Computed values

According to BLYP, a P_Se center (next to 1 Ge, 3 Li and 2 Zr) in Li2GeZrSe4 in #10 (1/16 substitution) (remark: doubtful: it includes the strain energy of another functional's geometry) has a ΔE_sub of 1.58 eV.
At the SCAN level, MgRuNiAl in #216 shows a density of electronic states g(E) within roughly 0.4 eV on either side of the Fermi level of 0.390 states/eV per atom.
According to PBEsol, Ra2YMoO6 in #225 has a V/N of 14.9 A^3/atom.
According to r2SCAN, Ca5Zn4Ge(110) surface in #123 (7.6 Å thick film) has a density of electronic states g(E) within roughly 0.2 eV on either side of the Fermi level of 0.687 states/eV per atom.